DFT results

Task: estimate the r2SCAN (our DFT code, on VASP's structure, k points: 4) result for the P-for-Si substitution at plane 4, site 1 (4-fold coordinated by Si) in a-Ti$_{0.33}$Si$_{0.67}$-on-Si contact sample 3.
Answer: segregation energy from the bulk -0.47 eV and shift of the electron barrier -0.860 eV

Task: estimate the HSE06 (CP2K, on relaxed structures, auxiliary basis: admm-tz2p, force limit: 0.02) result for H migration along the Si⁰-Si³⁺-O path at the Si(001)/SiO$_{2}$ interface (model B, entry 54, Si-Si bond length 2.34 Å, Si-O-Si bond angle 153°).
Answer: migration barrier 1.26 eV